First-principles data

According to PBE0-D3(BJ), gaseous GeH(NMe2)3 has an interatomic distance between the central germanium atom and the hydrogen atom of the ligand of 1.536 Å, an interatomic distance between the central germanium atom and the nitrogen atom of the ligand of 1.831 Å, an intrinsic atomic orbital (IAO) charge of the central Ge atom of 1.10 e and a Q_Bader of the central Ge of 2.01 e.

According to DFT-HSE06, Mn migration by the interstitial mechanism in bixbyite In2O3 (space group Ia-3) (path: the lowest for long-range travel, charge +2) (remark: not checked against measurements) has a migration barrier of 0.79 eV and a ΔV_m (> 0 if the migration barrier rises under compression) of 5.5 Å3.

According to rev-vdW-DF2//r2SCAN+rVV10, the reaction GeH2(g) → GeH2* (addition to dangling bonds; the Ge atom bridges the two sites) at the two atoms of one dimer (bare Ge and bare Ge) on clean Si(001) 2×1 (2.36 nm² simulation cell) (remark: not checked against measurements) has an E_rxn (product vs. separated reactants) of -2.15 eV.

At the CCSD(T)//ωB97X-D3(BJ) level, the gas-phase dissociative ionization e⁻ + InH3(C2H4) → InH2(C2H4)⁺ + H + 2 e⁻ (remark: not checked against measurements) shows a thermochemical threshold E_th(0 K) of 9.13 eV.

At the PW6B95-D3(BJ) on a saddle from the learned potential OrbMol-v2 level, the formation of PtF₅ and HF from PtF₆ and a free H atom via gas-phase abstraction (remark: not checked against measurements; DFT didn't confirm this saddle; strong spin-orbit coupling is left out) shows an E_elec(TS) − E_elec(separated reactants) on the doublet surface of -10.1 kJ mol⁻¹.

At the DFT (LDA) level, wurtzite-structure Al₀.₆₇Sc₀.₃₃N with 8.33% of its cation sites occupied by La (stress-free, Al₂₈Sc₁₆La₄N₄₈ SQS supercell, one configuration, monodomain) (remark: the same calculation in r2SCAN+rVV10 missed its lab check) shows a piezoelectric tensor component d33 of 25.7 pm/V, a piezoelectric tensor component d31 of -10.0 pm/V, a piezoelectric tensor component d15 of -5.8 pm/V and a substrate-clamped piezoelectric response d33,f along c of 13.09 pm/V.

According to ωB97X-D3(BJ), gaseous SnCl(OH)3 (name: chlorotrihydroxotin) has a zero-point energy correction of 1.117 eV, a minimum harmonic frequency ω_min of 88 cm^-1 and a highest harmonic frequency ω_max of 3890 cm^-1.

According to r2SCAN+rVV10, a C atom (in C11H24HfN3; bonded to 3 H and N; one of 6 alike) of reacted HfCp(NMe2)3 (turned into C11H24HfN3 (with H from the slab, on O)) on amorphous SiO₂ bearing 4.1 OH groups per square nanometer (coverage = 0.69/nm2) (remark: one small patch, and a learned potential made the glass; the surface is metastable, as it has a lower form; other products may be lower) has a r(C-H) of 1.10 Å, a r(C-N) of 1.46 Å and a z coordinate relative to the highest non-hydrogen atom of the slab without adsorbate of 0.2 Å.

At the RPBE on r2SCAN geometries level, Ni substituting for Zr at the I2 intrinsic stacking fault on (0001) in Zr (space group P6₃/mmc) (remark: not checked against measurements; a lower structure may be missing) shows an E_seg at the site nearest the fault plane, negative for binding of -0.033 eV and a ΔE_seg (most favorable site near the fault, negative = segregation favored) of -0.131 eV.

According to B3LYP-D4/C-PCM with no outer waters, [HfF₃(H₂O)₅]⁺(aq) (DD-8 geometry, singlet) (remark: a structure keeps a stray imaginary mode) has a highest normal-mode frequency (harmonic) of 3827 cm^-1.

At the DFT-r2SCAN level, an O atom (neighbours Ga at 1.83 Å (which has 4 O), Ga at 1.84 Å (3 O), Zn at 2.07 Å (5 O); 3.01 Å from the defect) at an O vacancy (charge +1; the missing O was bonded to 3 Ga; nearest metals Ga at 1.8 Å, Ga at 1.8 Å, Ga at 2.6 Å, Ga at 3.5 Å and Ga at 3.5 Å) in amorphous Ga-Zn-O with Ga:Zn = 2:1 (remark: not checked against measurements; a learned potential made the glass; this form is never the stable one in HSE06) shows an isotropic ¹⁷O hyperfine constant a_iso of -52.4 MHz, a principal ¹⁷O HFCC (smallest in magnitude) of -41.0 MHz, a principal ¹⁷O hyperfine coupling constant of intermediate magnitude of -41.4 MHz and a ¹⁷O hyperfine tensor eigenvalue of greatest magnitude of -74.7 MHz.

At the ωB97X-D3(BJ) level, gaseous IrF3(OH)⁻ (triplet, anion of: trifluoro(hydroxo)iridium) shows a zero-point energy correction of 0.529 eV, a minimum harmonic frequency ω_min of 135 cm^-1 and a highest harmonic frequency ω_max of 3812 cm^-1.

According to DFT-r2SCAN, the Mg_Hf defect in an MIM stack of orthorhombic Hf₀.₅Zr₀.₅O₂ between TiN(111) electrodes with an excess of 5.6 O/nm² (site 3.0 Å from the electrode's outer plane (interface 1), 7 O neighbours, 6.3×10¹³ /cm²) (remark: one site in one model; the oxide holds a little charge at the Fermi level; only its sign was checked against measurements) has a change in the barrier to electrons at the gate electrode (positive when the effective work function goes up) of 0.25 eV.

At the r2SCAN-D4//ωB97X-D3(BJ) level, the gas-phase ion-pair formation e⁻ + BMe2(NCO) → BMe(NCO)⁺ + CH3⁻ + e⁻ (remark: not checked against measurements) shows a thermochemical threshold E_th(0 K) of 10.53 eV.

According to r2SCAN+rVV10//rev-vdW-DF2, SiI₃OC(CH₃)(CHC(CH₃)(O)) on the Co/Si termination of CoSi(100) (remark: the same calculation in rev-vdW-DF2 missed its lab check on binding energies; a lower, chelated state may have been missed; the slab's lower magnetic state isn't used) has a G_ads (harmonic), 10 Pa, 200 °C of -1.43 eV, a G_ads (harmonic), 10 Pa, 300 °C of -1.10 eV and a G_ads (harmonic), 10 Pa, 400 °C of -0.77 eV.

At the DFT-r2SCAN level, MoNiP (space group P-62m) (r2SCAN structure) shows a specific Sharvin conductance, (0001) plane of 0.435 ×10¹⁵ S/m², a specific Sharvin conductance, (101̄0) plane of 0.457 ×10¹⁵ S/m², a specific Sharvin conductance, (112̄0) plane of 0.458 ×10¹⁵ S/m² and a specific Sharvin conductance, (101̄1) plane of 0.450 ×10¹⁵ S/m².